Computed values

According to HSE06, LiLaScCd [F-43m] has a lowest ω_opt(Γ) (< 0 if imaginary) of 103.8 1/cm.
At the HSE06 level, Ga1 In1 S2 [P2_1/m] (+2.4% biaxial strain in the (010) plane) shows a lowest ω_opt(Γ) (< 0 if imaginary) of 36.55 1/cm.
At the r2SCAN level, Hg2 S2 Te3 Zn3 [R3m] shows a lowest ω_opt(Γ) (< 0 if imaginary) of 18.69 1/cm.
According to rVV10, Ga1 Hg1 S1 Te1 [P-3m1] has a lowest ω_opt(Γ) (< 0 if imaginary) of 11.54 1/cm.
At the r2SCAN+D3(BJ) level, Al3 N4 Sc1 [R3m] shows a lowest ω_opt(Γ) (< 0 if imaginary) of 95.26 1/cm, an ε∞ (isotropic average) of 4.913, a static refractive index n(0) averaged over directions of 2.216 and an optical birefringence (extraordinary minus ordinary) of -0.056.
At the HSE06 level, RbKPdC2 [P3m1] shows a lowest ω_opt(Γ) (< 0 if imaginary) of 44.10 1/cm.
According to r2SCAN, Na1 Nb1 S3 [R-3] has a lowest ω_opt(Γ) (< 0 if imaginary) of 70.70 1/cm, an ε∞ (isotropic average) of 7.556 and a static refractive index n(0) averaged over directions of 2.749.
At the r2SCAN level, Ag3 F2 Se1 [Immm] shows a lowest ω_opt(Γ) (< 0 if imaginary) of 26.74 1/cm.